Computed values

Formula & Space group & Theory & Lowest G₀W₀-BSE excitation energy at Q = 0 [eV] & Calculated binding energy of the exciton associated with the optical gap [eV] \\
\hline
CaO & - & G0W0 with the Bethe-Salpeter equation (from r2SCAN) & 6.36 & 0.54 \\
wolframite InTaO4 & P2/c & G0W0 with the Bethe-Salpeter equation (from r2SCAN) & 5.34 & 0.65 \\